Computed values

HSE gives Y4PtGa3 (Imm2) (remark: doubtful: it includes the strain energy of another functional's geometry) a formation energy of -0.92 eV per atom.

r²SCAN predicts that Pb2ZnWO6 (I4/m) has a formation energy of -1.81 eV per atom.

optB88-vdW gives V₅Zn₂Al (I4/mmm) (remark: doubtful: it includes the strain energy of another functional's geometry) a formation energy of -0.09 eV per atom.

MACE-MPA-0 (machine-learned potential) predicts that rock-salt plutonium monoarsenide has a formation energy of -1.13 eV per atom.